Simulation summary

With r2SCAN+rVV10//rev-vdW-DF2, we obtain for the reaction Ru(dmpd)2* + O* → Ru(dmpd)* + CH3C(CH2)CHC(CH3)CH2O* on Ru(0001) precovered with 5.0 O per nm² (1.59 nm² cell, dmpd: 2,4-dimethylpentadienyl) (remark: the same calculation in rev-vdW-DF2 missed its lab check on clean surfaces' barriers; the barrier may be far too high, as the path may not begin at the reactant's lowest pose; the path may rise further; only an estimate, as no saddle converged) an activation barrier from the separately adsorbed reactants of 1.24 eV.
With r2SCAN+rVV10, we obtain for the band of the rock of BH2 bonded to Ge and Si (mixed with the twist of BH2 bonded to Ge and Si; one mode per cell) at the reacting site after the step B2H6(g) → BH3* + BH3(g) (at the two atoms of one dimer (bare Si and bare Ge)) on otherwise H-covered Si(001)-2×1 (2.4 nm² cell) (remark: not checked against measurements; the product may have lower forms) an infrared intensity (per cell, field normal to the surface) of 0.0 km/mol.
Calculations on the reaction F* + H* → HF(g) (recombinative desorption) at facing atoms of two dimer rows (Ge-F and Ge-H) on otherwise H-passivated Si(001)-(2 × 1) surface (2.36 nm² cell) with transition-state theory on HSE06-D3(BJ)//r2SCAN+rVV10 (remark: r2SCAN+rVV10 missed its lab check on barriers; a state with two lone dangling bonds may have a lower, spin-polarized form) yield a log10 of the rate constant of crossing the barrier in s⁻¹ (400 °C) of -2.4, a log10 of the rate constant of crossing the barrier in s⁻¹ (600 °C) of 1.2, a log10 of the rate constant of crossing the barrier in s⁻¹ (800 °C) of 3.5 and a log10 of the rate constant of crossing the barrier in s⁻¹ (1000 °C) of 5.1.
Calculations on an O atom (bonded to 1 In and 2 Ga; to 3 Ga without the defect; 2.30 Å from the defect) at an O vacancy (charge +2; the missing O was bonded to 3 In and 1 Ga; nearest metals In at 2.4 Å, In at 2.5 Å, In at 2.5 Å, Ga at 2.5 Å and Ga at 3.2 Å) in amorphous indium gallium zinc oxide with an atomic ratio of In:Ga:Zn = 1:4:1 with DFT-r2SCAN (remark: such values missed their lab check; a learned potential made the glass; includes a lasting rearrangement of the glass) yield a quadrupole coupling C_Q of ¹⁷O of 5.97 MHz and a field-gradient asymmetry η of 0.61.
With DFT-r2SCAN, we obtain for Ge on Ga's site with added H near the interface of Si3N4 on the polar faces of GaN (3.2 Å into the GaN from interface 1, the Ga face, (0001), of GaN against Si3N4) (remark: one site in one model; the passivant doesn't stay bonded at the defect; not checked against measurements) a binding energy (positive if bound) relative to interstitial H 4.9 Å into the GaN (Fermi level at the VBM of GaN) of -0.50 eV and a binding energy (positive if bound) relative to interstitial H 4.9 Å into the GaN (Fermi level at mid-gap of GaN) of -0.50 eV.
Calculations on a Pca2_1 ZrO₂(111) ferroelectric capacitor with Cr(111) electrodes under short-circuit boundary conditions (6 cation planes thick, bcc Cr strained to fit the film, abrupt single-domain model, polarization counted from cubic fluorite, at the interface that the polarization points toward) with r2SCAN+rVV10 (remark: not checked against measurements; the electrode is strained by up to 6.5%; an electrode reconstructed) yield an areal density of contacts from the film's O to the electrode's Cr of 8.8 per nm², a shortest length of contacts from the film's O to the electrode's Cr of 1.85 Å, a mean length of contacts from the film's O to the electrode's Cr of 1.95 Å, an areal density of contacts from the film's Zr to the electrode's Cr of 30.6 per nm², a shortest length of contacts from the film's Zr to the electrode's Cr of 2.74 Å and a mean length of contacts from the film's Zr to the electrode's Cr of 3.29 Å.
Calculations on an In atom (bonded to 5 O at 2.10 to 2.32 Å) in amorphous In-Ga-Zn oxide (In:Ga:Zn = 10:1:1) (defect-free, quenched sample 5) with HSE06 on r2SCAN geometries (remark: such values missed their lab check, which had only other elements; a learned potential made the glass) yield a quadrupole coupling C_Q of ¹¹⁵In of 76 MHz.
Calculations on Ir_i in amorphous Si₄O₅N₂ (Fermi level at mid-gap) with DFT-r2SCAN (remark: not checked against measurements; a learned potential made the glass) yield a most stable charge state of 0.00 e.